Computed values

gaseous InMe2I, name: iododimethylindium by G0W0@ωB97X-D3(BJ)//ωB97X-D3(BJ) (remark: not checked against measurements) -> binding energy of occupied level 2 (counted from the highest, with levels of like energy grouped) 9.4 eV, binding energy of occupied level 3 (counted from the highest, with levels of like energy grouped) 9.9 eV, binding energy of occupied level 4 (counted from the highest, with levels of like energy grouped) 10.3 eV, binding energy of occupied level 5 (counted from the highest, with levels of like energy grouped) 13.4 eV, binding energy of occupied level 6 (counted from the highest, with levels of like energy grouped) 14.3 eV, binding energy of occupied level 7 (counted from the highest, with levels of like energy grouped) 20.2 eV